{"formula": "PtSi", "sg": "Pnma", "case": "free-standing 1.79 nm thick (001) film, 24 atomic layers, both faces Si-terminated and cut 0.66 Å above the next Pt layer", "xc": "r2SCAN", "relaxed interlayer distance between layers 1 and 2 from the top [angstrom]": 0.882, "relaxed interlayer distance between layers 2 and 3 from the top [angstrom]": 0.409, "relaxed interlayer distance between layers 3 and 4 from the top [angstrom]": 0.583}
{"formula": "MoP", "sg": "P-6m2", "case": "unsupported 0.65-nm-thick nanosheet with (11-20) faces, made, 4 atomic planes, ordered array of 5.6 N adatoms per nm² on the upper surface", "xc": "r2SCAN", "remark": "magnetic here, unlike the bulk, perhaps spuriously", "relaxed interlayer distance between layers 1 and 2 from the top [angstrom]": 1.695, "relaxed interlayer distance between layers 2 and 3 from the top [angstrom]": 1.645, "relaxed interlayer distance between layers 3 and 4 from the top [angstrom]": 1.562}
{"formula": "Rh", "sg": "Fm-3m", "case": "unsupported 1.14-nm-thick nanosheet with (100) faces, made, 6 atomic planes, ordered array of 6.9 Cl adatoms per nm² on the upper surface", "xc": "r2SCAN", "remark": "magnetic here, unlike the bulk, perhaps spuriously", "relaxed interlayer distance between layers 1 and 2 from the top [angstrom]": 1.859, "relaxed interlayer distance between layers 2 and 3 from the top [angstrom]": 1.901, "relaxed interlayer distance between layers 3 and 4 from the top [angstrom]": 1.918}
{"formula": "Al2Cu", "sg": "I4/mcm", "case": "unsupported 1.12-nm-thick nanosheet with (101) faces, made, slab of 18 atomic layers cleaved to leave Al 0.34 Å above the underlying Cu plane on each face, upper face carrying an ordered array of 4.3 O adatoms per nm²", "xc": "r2SCAN", "relaxed interlayer distance between layers 1 and 2 from the top [angstrom]": 0.274, "relaxed interlayer distance between layers 2 and 3 from the top (negative because their order is reversed) [angstrom]": -0.137, "relaxed interlayer distance between layers 3 and 4 from the top [angstrom]": 1.590}
{"formula": "HfSi2", "sg": "Cmcm", "case": "unsupported 3.16-nm-thick nanosheet with (010) faces, made, 21 atomic planes, both surfaces ending in Si 2.10 Å above the adjacent Hf plane as cut", "xc": "r2SCAN", "relaxed interlayer distance between layers 1 and 2 from the top [angstrom]": 2.205, "relaxed interlayer distance between layers 2 and 3 from the top [angstrom]": 0.606, "relaxed interlayer distance between layers 3 and 4 from the top [angstrom]": 1.604}
{"formula": "Ta", "sg": "Im-3m", "case": "unsupported 2.96-nm-thick nanosheet with (111) faces, made, thickness of 31 atomic planes", "xc": "r2SCAN", "remark": "magnetic here, unlike the bulk, perhaps spuriously", "relaxed interlayer distance between layers 1 and 2 from the top [angstrom]": 0.744, "relaxed interlayer distance between layers 2 and 3 from the top [angstrom]": 0.783, "relaxed interlayer distance between layers 3 and 4 from the top [angstrom]": 1.098}